DFT-PBEsol gives AlVO4 (C2/m) a Voigt–Reuss–Hill shear modulus of 83.16 GPa, a Young's modulus (Voigt–Reuss–Hill average) of 214.7 GPa, a Poisson's ratio ν<sub>H</sub> in the Hill approximation of 0.291, a polycrystalline longitudinal elastic wave velocity v<sub>l</sub> of 8.726 km s⁻¹, a v<sub>t</sub> (polycrystal) of 4.741 km s⁻¹ and a Debye temperature (elastic) of 716.5 K.

r2SCAN+SOC gives BaAuZn<sub>2</sub>Ga intermetallic (Imm2) (at 2 GPa) a density of electronic states g(E) within roughly 0.2 eV on either side of the Fermi level of 0.477 states/eV per atom.